At the TASK on r²SCAN geometries level, GaN (space group P6_3mc) doped with 6.1×10²⁰ cm⁻³ of Sn replacing 1.39% of the N atoms (neutral dopants in a periodic supercell, undoped r2SCAN lattice parameters, without SOC) (remark: not checked against measurements) shows a calculated mean energy of the lowest minority-spin Sn p level in the gap (above the valence band edge) of 1.40 eV, a calculated bottom of the lowest minority-spin Sn p level in the gap (above the valence band edge) of 1.37 eV, a calculated top of the lowest minority-spin Sn p level in the gap (above the valence band edge) of 1.42 eV, a filling of the lowest minority-spin Sn p level in the gap of 100 % and a share on Sn of the lowest minority-spin Sn p level in the gap of 34 %.